Simulation summary

| Formula | Space group | Case | Functional | Remark | Result |
|---|---|---|---|---|---|
| TiRh$_8$ | I4/mmm | (110) slab, slab thickness = 22.8 Å | DFT-r2SCAN | - | work function φ 4.82 eV |
| VAl$_{12}$ | Im$\bar{3}$ | - | PET-OMat-S (machine-learned potential) | - | minimum optical phonon frequency ω$_{min}$ at the Γ point (imaginary modes negative) 146.1 1/cm |
| Ta2NbVO10 | Amm2 | neutral V interstitial, 28-atom cell | SCAN | - | M$_{tot}$ per cell 5 μB; max. atomic spin moment m$_s$ 1.861 μB |
| potassium tetraiodoaurate (KAuI$_4$) | P2$_1$/c | (001) slab, slab thickness = 13.5 Å | DFT-PBEsol | - | valence band maximum below the vacuum level 5.49 eV |
| La$_5$SnGe$_2$ | Fmmm | neutral vacant La site (8-fold site), 32 atoms per supercell, pure elements as reference | DFT-PBEsol | doubtful: this method may have relaxed the cell to another structure than the given one | formation enthalpy 1.96 eV |
| Ta$_8$Pt | Fmmm | Zr substituting for Ta (next to 8 Ta), substitution level 1/32 | DFT-PBEsol | - | energy of substitution 0.42 eV |
| UN2 | Fm-3m | (111) surface, 15.1 Å film | LDA (VWN)+SOC | - | calculated direct gap E$_g$,dir 0.728 eV |
| PdZn$_5$ | P$\bar{6}$2m | - | DFT-r2SCAN | - | DOS within ~0.4 eV of E$_F$ 0.239 states/eV per atom |
| Ti$_4$WGe$_3$ | I4/mcm | (101) slab, slab thickness = 11.3 Å | optB88-vdW | - | work function φ 4.12 eV |
| SnGe4C | I-4m2 | (100) surface, 5.7 Å film, hydrogen-capped | DFT-r2SCAN | - | valence band maximum below the vacuum level 3.99 eV |
| Rh$_3$Pt | Pm$\bar{3}$m | - | DFT-PBEsol | - | DOS within ~0.4 eV of E$_F$ 1.479 states/eV per atom |
| Au$_2$Zn$_2$In | P4/mbm | (100) slab, slab thickness = 3.9 Å | r2SCAN+SOC | - | DOS within ~0.2 eV of E$_F$ 0.353 states/eV per atom |